Relaxed structures from a DFT study of the aqueous cleavage of the Ge-Ge bond of GeH2(GeH3)-GeH3 (a cluster model of germanium) by F⁻; 2 further explicit waters

They can include metastable forms and fragments. Learned potentials proposed many of the starting structures.

The reactants' complex (1 F, 3 Ge, 12 H and 2 O atoms, charge -1, singlet), relaxed in B3LYP-D4 in a continuum of water:
18
pbc="F F F"
Ge -1.757 -1.293 -0.514
Ge -0.189 -1.471 1.341
Ge 1.998 -0.528 0.829
F -0.39 2.66 -1.25
O 0.827 0.879 -2.608
O -0.812 2.388 1.249
H -1.057 -1.67 -1.839
H -2.306 0.139 -0.653
H -2.951 -2.253 -0.32
H -0.006 -2.967 1.692
H -0.777 -0.783 2.593
H 2.556 -1.141 -0.472
H 2.996 -0.83 1.968
H 1.921 1.001 0.654
H 0.374 0.041 -2.436
H 0.328 1.563 -2.06
H -0.123 1.785 1.564
H -0.633 2.483 0.261

The products' complex (1 F, 3 Ge, 12 H and 2 O atoms, charge -1, singlet), relaxed in B3LYP-D4 in a continuum of water:
18
pbc="F F F"
Ge 1.743 0.701 0.619
Ge 1.146 -0.632 -1.321
Ge -2.317 1.255 0.324
F 1.453 -2.3 0.206
O 0.96 0.708 -2.673
O -0.64 -2.43 1.691
H 0.768 0.461 1.789
H 3.162 0.339 1.11
H 1.732 2.216 0.305
H -0.264 -1.248 -1.39
H 2.251 -1.394 -2.069
H -3.688 1.823 -0.087
H -1.933 1.794 1.712
H -2.399 -0.28 0.372
H 0.297 1.362 -2.406
H -1.256 1.677 -0.706
H 0.176 -2.369 1.108
H -1.191 -1.682 1.416

An intermediate (1 F, 3 Ge, 12 H and 2 O atoms, charge -1, singlet), relaxed in B3LYP-D4 in a continuum of water:
18
pbc="F F F"
Ge 1.351 0.594 -0.966
Ge 0.248 0.921 1.176
Ge 1.466 -2.314 1.887
F -0.851 2.409 0.644
O -2.305 1.19 -1.299
O -2.002 -1.554 -0.709
H 0.861 -0.693 -1.646
H 2.873 0.505 -0.745
H 1.049 1.8 -1.885
H -0.933 0.07 1.652
H 1.008 1.659 2.29
H 2.53 -2.302 0.68
H 1.38 -0.671 1.876
H 0.219 -2.436 0.876
H -1.827 1.73 -0.629
H -1.188 -1.693 -0.195
H -2.039 -0.585 -0.877
H -1.841 1.369 -2.131

An intermediate (1 F, 3 Ge, 12 H and 2 O atoms, charge -1, singlet), relaxed in B3LYP-D4 in a continuum of water:
18
pbc="F F F"
Ge 0.889 0.147 0.954
Ge 0.347 -0.777 -1.232
Ge -3.038 1.357 0.927
F 1.302 -2.417 -1.062
O -0.949 1.209 -1.672
O 3.915 -2.239 -0.362
H 0.95 1.683 0.89
H -0.172 -0.278 1.984
H 2.263 -0.393 1.404
H -1.019 -1.427 -1.479
H 1.095 -0.283 -2.476
H -2.521 2.065 2.266
H -3.404 -0.024 1.648
H -4.521 1.955 1.028
H -0.396 2.005 -1.619
H -1.618 1.315 -0.926
H 2.971 -2.318 -0.622
H 3.906 -1.58 0.348
